Calculated properties

| formula | symmetry | functional | remark | highest optical phonon frequency at Γ [cm⁻¹] |
|---|---|---|---|---|
| MgZn₃S₂Te₂ | Pm | DFT (PBEsol) | without LO-TO splitting | 367 |
| SrMg2TeO6 | R-3 | r2SCAN meta-GGA | without LO-TO splitting | 749 |
| RuAuBi₂O₆ | R3 | DFT (PBEsol) | without LO-TO splitting | 568 |
| half-Heusler HfPtGe | F-43m | PET-OMat-S (machine-learned potential) | without LO-TO splitting | 172 |
| YAu₃Ge | P4mm | HSE06 hybrid DFT | without LO-TO splitting | 260 |
| Ba₂RuInO₆ | Fm-3m | MACE-MPA-0 (machine-learned potential) | not the ground state; without LO-TO splitting | 702 |
| Hg₄SeTe₃ | Pmm2 | Stillinger-Weber (force field) | without LO-TO splitting | 203 |
| Ta₃Pd | Cmmm | HSE06 hybrid DFT | without LO-TO splitting | 178 |